Computed values

formula & space group & method & result \\
\hline
Rb2PdCrS4 & Fddd & r²SCAN+rVV10 & electron DOS mass m$_{de}$ 7.1 mₑ; effective DOS N$_c$ (T = 300 K) 4.7e+20 cm^-3; CB1–CB2 separation 0.00 eV; effective hole mass 1.4 mₑ; valence-band density-of-states effective mass 2.3 mₑ; effective density of states in the valence band at 300 K 9e+19 cm^-3 \\
tetragonal CsKCaH$_4$ & I4mm & r²SCAN & electron DOS mass m$_{de}$ 3.1 mₑ; effective DOS N$_c$ (T = 300 K) 1.4e+20 cm^-3; CB1–CB2 separation 0.90 eV; effective hole mass 1.7 mₑ; valence-band density-of-states effective mass 5.3 mₑ; effective density of states in the valence band at 300 K 3.1e+20 cm^-3 \\
orthorhombic Li$_2$CuInF$_8$ & Cmmm & r²SCAN & electron DOS mass m$_{de}$ 27 mₑ; effective DOS N$_c$ (T = 300 K) 3.6e+21 cm^-3; energy separation to the next conduction band of the same spin 0.51 eV; effective hole mass 10 mₑ; valence-band density-of-states effective mass 17 mₑ; effective density of states in the valence band at 300 K 1.7e+21 cm^-3 \\
triclinic MnSeO$_4$·5H$_2$O & P-1 & r²SCAN+U+rVV10 & electron DOS mass m$_{de}$ 0.42 mₑ; effective DOS N$_c$ (T = 300 K) 6.9e+18 cm^-3; energy separation to the next conduction band of the same spin 0.81 eV; energy offset to the CBM of the other spin channel 0.06 eV; effective hole mass 13 mₑ; valence-band density-of-states effective mass 7.4 mₑ \\
C12H16FeN2O8 & P-1 & r²SCAN+rVV10 & electron DOS mass m$_{de}$ 3.7 mₑ; effective DOS N$_c$ (T = 300 K) 1.8e+20 cm^-3; energy separation to the next conduction band of the same spin 0.07 eV; energy offset to the CBM of the other spin channel 0.06 eV; effective hole mass 41 mₑ; valence-band density-of-states effective mass 12 mₑ \\
orthorhombic GaAlCl$_4$ & Pnna & r²SCAN+rVV10 & electron DOS mass m$_{de}$ 1.9 mₑ; effective DOS N$_c$ (T = 300 K) 6.4e+19 cm^-3; CB1–CB2 separation 0.00 eV; effective hole mass 3.8 mₑ; valence-band density-of-states effective mass 6.5 mₑ; effective density of states in the valence band at 300 K 4.1e+20 cm^-3 \\
monoclinic BaPb$_2$MnCl$_8$ & P2/m & r²SCAN+U+rVV10 & electron DOS mass m$_{de}$ 1.3 mₑ; effective DOS N$_c$ (T = 300 K) 3.8e+19 cm^-3; energy separation to the next conduction band of the same spin 0.29 eV; effective hole mass 1.9 mₑ; valence-band density-of-states effective mass 2.2 mₑ; effective density of states in the valence band at 300 K 8e+19 cm^-3 \\
cubic SrPo & Fm-3m & r²SCAN+rVV10 & electron DOS mass m$_{de}$ 0.90 mₑ; effective DOS N$_c$ (T = 300 K) 2.1e+19 cm^-3; CB1–CB2 separation 1.99 eV; effective hole mass 0.59 mₑ; valence-band density-of-states effective mass 1.1 mₑ; effective density of states in the valence band at 300 K 3.1e+19 cm^-3 \\
monoclinic CsCrSnS$_4$ & Pm & r²SCAN+rVV10 & electron DOS mass m$_{de}$ 1.0 mₑ; effective DOS N$_c$ (T = 300 K) 2.6e+19 cm^-3; energy separation to the next conduction band of the same spin 0.95 eV; effective hole mass 1.5 mₑ; valence-band density-of-states effective mass 3.6 mₑ; effective density of states in the valence band at 300 K 1.7e+20 cm^-3 \\
monoclinic Li$_4$PdIrO$_6$ & C2 & r²SCAN & electron DOS mass m$_{de}$ 7.3 mₑ; effective DOS N$_c$ (T = 300 K) 4.9e+20 cm^-3; energy separation to the next conduction band of the same spin 0.68 eV; energy offset to the CBM of the other spin channel 0.67 eV; effective hole mass 4.0 mₑ; valence-band density-of-states effective mass 5.4 mₑ \\
orthorhombic CsBa$_2$CoO$_4$ & Cmcm & r²SCAN+U & electron DOS mass m$_{de}$ 14 mₑ; effective DOS N$_c$ (T = 300 K) 1.3e+21 cm^-3; energy separation to the next conduction band of the same spin 0.00 eV; effective hole mass 5.1 mₑ; valence-band density-of-states effective mass 7.9 mₑ; effective density of states in the valence band at 300 K 5.6e+20 cm^-3 \\
trigonal In$_2$HfF$_6$ & P-3m1 & r²SCAN+rVV10 & electron DOS mass m$_{de}$ 1.1 mₑ; effective DOS N$_c$ (T = 300 K) 2.8e+19 cm^-3; CB1–CB2 separation 2.42 eV; effective hole mass 0.32 mₑ; valence-band density-of-states effective mass 0.58 mₑ; effective density of states in the valence band at 300 K 1.1e+19 cm^-3 \\
hexagonal Cs$_3$Mo$_2$Cl$_9$ & P6$_3$/mmc & r²SCAN+U+rVV10 & electron DOS mass m$_{de}$ 5.5 mₑ; effective DOS N$_c$ (T = 300 K) 3.3e+20 cm^-3; energy separation to the next conduction band of the same spin 0.00 eV; effective hole mass 6.5 mₑ; valence-band density-of-states effective mass 8.2 mₑ; effective density of states in the valence band at 300 K 5.9e+20 cm^-3 \\
Nd3AlS6 & Cmc21 & r²SCAN+rVV10 & electron DOS mass m$_{de}$ 1.2 mₑ; effective DOS N$_c$ (T = 300 K) 3.4e+19 cm^-3; CB1–CB2 separation 0.68 eV; effective hole mass 1.5 mₑ; valence-band density-of-states effective mass 2.4 mₑ; effective density of states in the valence band at 300 K 9.1e+19 cm^-3 \\
Cs3LaPu2Se6 & C2/m & r²SCAN+rVV10 & electron DOS mass m$_{de}$ 18 mₑ; effective DOS N$_c$ (T = 300 K) 2e+21 cm^-3; energy separation to the next conduction band of the same spin 0.00 eV; valence-band density-of-states effective mass 19 mₑ; effective density of states in the valence band at 300 K 2e+21 cm^-3; splitting between the top valence band and the next same-spin band 0.00 eV \\
CsKNpO4 & I4mm & r²SCAN & electron DOS mass m$_{de}$ 7.3 mₑ; effective DOS N$_c$ (T = 300 K) 4.9e+20 cm^-3; energy separation to the next conduction band of the same spin 0.00 eV; valence-band density-of-states effective mass 41 mₑ; effective density of states in the valence band at 300 K 6.6e+21 cm^-3; splitting between the top valence band and the next same-spin band 0.40 eV \\
rhombohedral Ba$_3$SrIrO$_6$ & R-3c & r²SCAN & electron DOS mass m$_{de}$ 4.4 mₑ; effective DOS N$_c$ (T = 300 K) 2.3e+20 cm^-3; energy separation to the next conduction band of the same spin 0.00 eV; energy offset to the CBM of the other spin channel 2.07 eV; effective hole mass 2.8 mₑ; valence-band density-of-states effective mass 2.4 mₑ \\
monoclinic BaSb$_2$B$_4$O$_{12}$ & C2/c & r²SCAN & electron DOS mass m$_{de}$ 0.70 mₑ; effective DOS N$_c$ (T = 300 K) 1.5e+19 cm^-3; CB1–CB2 separation 0.81 eV; effective hole mass 6.0 mₑ; valence-band density-of-states effective mass 4.6 mₑ; effective density of states in the valence band at 300 K 2.5e+20 cm^-3 \\
CaTi2O5 & Cmcm & r²SCAN & electron DOS mass m$_{de}$ 2.6 mₑ; effective DOS N$_c$ (T = 300 K) 1.1e+20 cm^-3; CB1–CB2 separation 0.40 eV; effective hole mass 2.1 mₑ; valence-band density-of-states effective mass 2.6 mₑ; effective density of states in the valence band at 300 K 1.1e+20 cm^-3 \\
monoclinic Na$_3$InAs$_2$ & P2$_1$/c & r²SCAN & electron DOS mass m$_{de}$ 0.10 mₑ; effective DOS N$_c$ (T = 300 K) 8e+17 cm^-3; CB1–CB2 separation 0.71 eV; effective hole mass 0.59 mₑ; valence-band density-of-states effective mass 0.95 mₑ; effective density of states in the valence band at 300 K 2.3e+19 cm^-3 \\
monoclinic Pb$_2$HgO$_2$(SO$_4$) & C2 & r²SCAN & electron DOS mass m$_{de}$ 0.99 mₑ; effective DOS N$_c$ (T = 300 K) 2.5e+19 cm^-3; CB1–CB2 separation 1.23 eV; effective hole mass 1.6 mₑ; valence-band density-of-states effective mass 3.5 mₑ; effective density of states in the valence band at 300 K 1.6e+20 cm^-3 \\
cubic C$_3$H$_3$MnNaO$_6$ & P2$_1$3 & r²SCAN+U+rVV10 & electron DOS mass m$_{de}$ 18 mₑ; effective DOS N$_c$ (T = 300 K) 1.9e+21 cm^-3; energy separation to the next conduction band of the same spin 0.00 eV; valence-band density-of-states effective mass 22 mₑ; effective density of states in the valence band at 300 K 2.6e+21 cm^-3; splitting between the top valence band and the next same-spin band 0.00 eV \\
tetragonal BiAmO$_2$Cl$_2$ & P4mm & r²SCAN & electron DOS mass m$_{de}$ 2.6 mₑ; effective DOS N$_c$ (T = 300 K) 1e+20 cm^-3; energy separation to the next conduction band of the same spin 1.63 eV; energy offset to the CBM of the other spin channel 1.66 eV; effective hole mass 9.2 mₑ; valence-band density-of-states effective mass 16 mₑ \\
orthorhombic CsAmMo$_2$O$_8$ & Pccm & r²SCAN & electron DOS mass m$_{de}$ 8.1 mₑ; effective DOS N$_c$ (T = 300 K) 5.8e+20 cm^-3; energy separation to the next conduction band of the same spin 1.51 eV; valence-band density-of-states effective mass 24 mₑ; effective density of states in the valence band at 300 K 3e+21 cm^-3; splitting between the top valence band and the next same-spin band 0.00 eV \\